First-principles data

Within LAK on r2SCAN geometries, an O atom (bonded to 2 In and 1 Zn; 4.00 Å from the defect) at interstitial H (charge -1; as a hydroxyl; nearest metals Zn at 2.5 Å, In at 2.7 Å, In at 2.7 Å, Ga at 2.9 Å and Ga at 3.6 Å) in low-density amorphous InGaZnO4 (4.75 g/cm³) (remark: such values missed their lab check; a learned potential made the glass; it may ionize in a larger cell; metals trap two of the electrons, and in HSE06 such forms are almost never as stable as charge +1) is found to have a C_Q (e²qQ/h) of ¹⁷O of 3.74 MHz.